Simulation summary

With optB88-vdW//r2SCAN+rVV10, we obtain for the reaction O-[C3H9Si]* + MoO2Cl2 → O-MoOCl2(O[C3H9Si])* at a full inhibitor layer of hexamethyldisilazane (bound by SiMe3(NHSiMe3) + H* → SiC3H9* + SiC3H11N; 2.8 per nm²) on amorphous SiO2 with 4.1 OH per nm² (1.45 nm² cell) (remark: not checked against measurements; one patch of a glass that a learned potential made; the slab has a lower form) a TS energy relative to separated reactants of 0.95 eV, a ΔE‡ (from the adsorbed state) of 1.50 eV and an E(adsorbed products) − E(separated reactants) of -0.41 eV.